DFT results

[DFT (PBEsol)] ordered Nb0.25Ta0.75 (P4/mmm, No. 123): resistivity times mean free path, ρλ (mean over directions) = 4.207 10⁻¹⁶ Ω m², resistivity times mean free path, ρλ (in the basal plane) = 4.274 10⁻¹⁶ Ω m², resistivity times mean free path, ρλ (along c) = 4.079 10⁻¹⁶ Ω m², Poisson's ratio (Hill average) = 0.357, longitudinal speed of sound in a polycrystal = 4.380 km/s, transverse speed of sound in a polycrystal = 2.064 km/s